Calculated properties

[HSE06+D3(BJ)-ATM] monoclinic LaScTaNbO8 in Cm, m/n superlattice, m = 1, n = 1: computed electronic band gap = 4.52 eV
[DFT (PBE)] molybdenum(IV) telluride, sheet: computed electronic band gap = 1.13 eV
[DFT (PBEsol)] Li2AgBi in F-43m: N(E) within ~0.4 eV of EF = 0.092 states/eV per atom
[RPBE] tetragonal NiPtFe2 in P4/mmm, m/n superlattice, m = 2, n = 2: net magnetization = 1.66 μ_B/atom
[DFT (PBE)] rhombohedral ordered K0.5Li0.5TaO3 in R3 (remark: doubtful: it includes the strain energy of another functional's geometry): heat of formation = -2.61 eV per atom
[DFT (PBEsol)] monoclinic ordered In0.5Al0.25Ga0.25N in Cm, m/n superlattice, m = 1, n = 1: volume = 13.1 A^3/atom
[DFT (PBE)] Hg4TeSSe2 in P3m1, 1 + 1 superlattice: volume = 31.6 A^3/atom
[DFT (PBE)] Sc2In2AlGaN6 in Cm, 1 + 1 superlattice: computed electronic band gap = 1.71 eV